According to r2SCAN+U shifted to the HSE06 gap, LiPbCrO4 (No. 74) has a long-wavelength refractive index of 2.16, an optical permittivity ε_opt of 4.68, an index of refraction n for 589 nm light of 2.29, a zero-frequency electronic birefringence Δn(0) of 0.095, a Δn(589 nm) of 0.136 and a direct optical absorption onset E_onset at 1 μm⁻¹ of 2.69 eV.